crystal	case	method	remark	q_C (IAO, ground state) [e]
SiO2 on the basal planes of 4H-SiC	C atom (bonded to 1 P at 1.80 Å and 3 Si at 1.91 to 1.92 Å; bonded to the added P; 1.4 Å into the 4H-SiC from the interface at the Si face (0001) of 4H-SiC) at a Si dangling bond (backed by three C) with P in place of the Si (charge +1; spin moment 1 μB; 0.9 Å into the 4H-SiC from the interface at the Si face (0001) of 4H-SiC) in a stack	hybrid DFT (HSE06)	one small model of the interface	-1.00